DFT results

- L10 CoPd: GGA-PBEsol total magnetic moment per atom 1.11 μB per atom; vs lab value: CoPd (phase not stated): saturation moment per atom = 1.16 μB
- copper vanadium manganese oxide Cu3V2MnO6 (#12): r²SCAN total magnetic moment per atom 0.67 μB per atom
- vanadium tin selenide VSnSe4 (#156), -2% isotropic strain within the (0001) plane: PBE+D3(BJ) total magnetic moment per atom 0.18 μB per atom
- CaMnS2 (R3m): GGA-PBEsol (remark: not the ground state) total magnetic moment per atom 1.25 μB per atom
- yttrium molybdenum selenide YMoSe3 (#156), uniaxial strain ∥ [11-20]: -1.5%: DFT-LDA total magnetic moment per atom 0.00 μB per atom
- Co-Pd compound Co2Pd (#164): GGA-PBEsol total magnetic moment per atom 1.27 μB per atom
- Mn2STe (P21/m), -0.8% uniaxial strain along [001]: GGA-PBE total magnetic moment per atom 0.00 μB per atom
- Al-W-Co compound AlWCo4 (#216): r²SCAN total magnetic moment per atom 0.84 μB per atom
- C1 Cr1 N1 Nb1 (#160), same cell size and shape as TiNbCN: GGA-PBE total magnetic moment per atom 0.50 μB per atom
- Ir-Co-Ga compound IrCo2Ga3 (#123), P = 9 GPa: r²SCAN total magnetic moment per atom 0.18 μB per atom
- Gd-Ru-Ga compound Gd2Ru5Ga9 (#139): PBE+U total magnetic moment per atom 0.00 μB per atom
- Sr2ZrRuO6 (I4/m), +2% biaxial strain in the (001) plane: SCAN total magnetic moment per atom 0.00 μB per atom
- Heusler Co2MnSi, same cell size and shape as Co2MnGa: r²SCAN total magnetic moment per atom 1.25 μB per atom; vs lab value: unstrained Co2MnSi (L2_1 Heusler, Fm-3m): saturation moment per atom = 1.25 μB
- chromium orthoniobate (CrNbO4) (#65), uniaxial strain ∥ [010]: +1.5%: r²SCAN total magnetic moment per atom 0.50 μB per atom
- Zr-Nb-Mn compound ZrNbMn (#74): GGA-PBE total magnetic moment per atom 0.09 μB per atom
- Co-Pd-Ni compound CoPdNi (#156), -3% biaxial (11-20) strain at constant perpendicular cell length: GGA-PBE total magnetic moment per atom 0.92 μB per atom